Simulation summary

Cu3Pb [Pmmn]; PET-OMat-S (machine-learned potential); bulk modulus K: 70 GPa
Co3O3S2Sr2 [Pbam]; PET-OMat-S (machine-learned potential) (remark: not the ground state); bulk modulus K: 79 GPa
molybdenum monoarsenide (MoAs) [Cmcm], keeping the NbAs lattice; r2SCAN; bulk modulus K: 124 GPa
CaI3In [R3m]; PBEsol; bulk modulus K: 14 GPa